Simulation summary

RbCaZrF$_{7}$ (space group Cmcm) | r2SCAN | Zr–F nearest-neighbor distance: 2.02 angstrom | Ca–F nearest-neighbor distance: 2.26 angstrom | Rb–F nearest-neighbor distance: 2.97 angstrom
Ba2MnMoO6 (space group R-3m) | r2SCAN+U | spacing between the uppermost valence band and the next one of like spin: 0.01 eV
Ba8Sb5H (space group I-4), 121Sb Mössbauer spectrum | r2SCAN+rVV10 | mean isomer shift δ with respect to InSb: 1.17 mm/s
Ba$_{11}$Sr$_{3}$ (space group Immm) | r2SCAN | N(E$_{F}$): 0.81 per eV per atom
ZnBeS$_{2}$ (space group Cm) | r2SCAN shifted to the HSE06 gap | long-wavelength index of refraction: 2.25 | electronic contribution to the dielectric constant: 5.08 | real refractive index (589 nm): 2.32 | birefringence in the long-wavelength limit: 0.037 | Δn(589 nm): 0.042 | V-number: 27
RbGaUCl$_{6}$ (space group P-31c) | r2SCAN+U | magnetic polarization J: 0.072 T
CsKIrF6 (space group P312) | r2SCAN | DOS effective mass m$_{d}$* of the conduction band: 9.8 mₑ | effective density of states at the conduction band edge at 300 K: 7.7e+20 cm^-3 | splitting between the lowest CB and the next like-spin CB: 2.91 eV | separation between the spin-up and spin-down conduction band minima: 2.73 eV | hole DOS effective mass: 25 mₑ | 300 K effective density of valence-band states N$_{V}$: 3.1e+21 cm^-3
Y$_{4}$Ni$_{2}$InSi$_{4}$ (space group C2/m) | r2SCAN | N(E$_{F}$): 0.30 per eV per atom